InGaZnO$_{4}$ in a low-density amorphous state at 5.24 g/cm³, O atom (neighbours Ga at 1.81 Å (which has 4 O), Ga at 1.87 Å (4 O), In at 2.23 Å (6 O)), sample 3, generated by quenching, no defect introduced by r2SCAN ΔSCF (remark: not checked against measurements; a learned potential made the glass) -> core-electron binding energy shift ΔCEBE of O 1s from the O mean in the defect-free film 0.17 eV